Computed values

- RuLaBa2O6 (P-1), +2% uniaxial strain along [100]: DFT-PBEsol d_max from Ru to its first coordination shell 1.955 Å, mean ε_trans -0.923 %
- IrRuSr4O8 (C2/m), -3% biaxial strain in the (010) plane: DFT-PBEsol d_max from Ru to its first coordination shell 2.015 Å, lattice strain perpendicular to the (010) planes 2.584 %
- RuB2 (Pmmn), +2.4% biaxial strain in the (001) plane: DFT-r2SCAN d_max from Ru to its first coordination shell 2.269 Å, lattice strain perpendicular to the (001) planes -0.933 %
- double perovskite RuLa2LiO6, -1.5% biaxial strain in the (010) plane: DFT-PBE d_max from Ru to its first coordination shell 1.982 Å, lattice strain perpendicular to the (010) planes 2.056 %
- marcasite-type RuP2 (Pnnm): DFT-PBEsol d_max from Ru to its first coordination shell 2.366 Å
- RhRu (C2/m), -1.6% biaxial strain in the (100) plane: DFT-PBE d_max from Ru to its first coordination shell 2.705 Å, lattice strain perpendicular to the (100) planes 0.759 %
- RuNiGe2 (P21), +1.5% biaxial strain in the (010) plane: DFT-PBE d_max from Ru to its first coordination shell 3.039 Å, lattice strain perpendicular to the (010) planes -1.535 %
- Al2Ru (Fddd), +1% uniaxial strain along [100]: DFT-r2SCAN d_max from Ru to its first coordination shell 2.740 Å, mean ε_trans -0.194 %